First-principles data

At the hybrid DFT (HSE06) level, Mg3TeSe2 (Immm, orthorhombic) ((010) plane strained biaxially by -1%) shows a calculated direct band gap of 1.600 eV, a harmonic average of the effective mass of holes over crystal directions of 0.438 m_0, a strain energy of 1.896 meV per atom and a direction-averaged in-plane stress σip (positive for tension) of -1.360 GPa.

At the DD-RSH-CAM level, AlBr2I (C2/m, monoclinic) shows a calculated direct band gap of 5.044 eV.

At the hybrid DFT (HSE06) level, Cd2SnSe3S (Cm) (+3.6% uniaxial strain along [001]) shows a calculated direct band gap of 2.125 eV, a harmonic average of the effective mass of holes over crystal directions of 0.467 m_0, a strain energy of 3.858 meV per atom and a longitudinal stress in uniaxial tension (+) or compression (−) of 1.353 GPa.

According to hybrid DFT (HSE06), PbPtO4 (P2/m) (remark: doubtful) has a calculated direct band gap of 1.707 eV.

At the HSEsol level, AlB3N2As2 (Pmm2) shows a calculated direct band gap of 0.443 eV.

According to EV93, Cd2OTe (I-42d, tetragonal) (under biaxial strain of +1.5% in the (100) plane, other dimensions fixed) (remark: doubtful: the gap is so narrow that the bands may be crossed or inverted) has a calculated direct band gap of 0.178 eV.

At the rVV10 level, C10H5ClO3 (P-1) (at 4 GPa) shows a calculated direct band gap of 2.147 eV.

At the PBE0+SOC level, C4H4TlI3N2 (P-1, triclinic) ([010] axis strained uniaxially by +1.5%) shows a calculated direct band gap of 3.451 eV.

At the TPSSh level, Rb2Ag2HfS4 (C222, orthorhombic) shows a calculated direct band gap of 3.180 eV.

At the B3LYP level, GaAlPSb (P-4m2, tetragonal) shows a calculated direct band gap of 1.495 eV.

At the DD-PBE0 level, C2H16B9N (P21) shows a calculated direct band gap of 5.775 eV.

According to TASK, LiPbBr3 (Pm-3m, cubic) has a calculated direct band gap of 2.696 eV.

According to hybrid DFT (HSE06), In5Al2Sb7 (I-4m2, tetragonal) (lattice fixed to that of Ga5Al2Sb7) has a calculated direct band gap of 1.131 eV.

According to CAM-B3LYP, Cd3ZnS3Te (P3m1, trigonal) ([11-20] axis strained uniaxially by +2%) has a calculated direct band gap of 3.096 eV.

At the HSE06+D3 level, C52H46O4 (P-1) shows a calculated direct band gap of 2.672 eV.

According to optB86b-vdW, C7H3AtN4 (P2_1, monoclinic) (pressurized to 1.5 GPa) has a calculated direct band gap of 2.043 eV.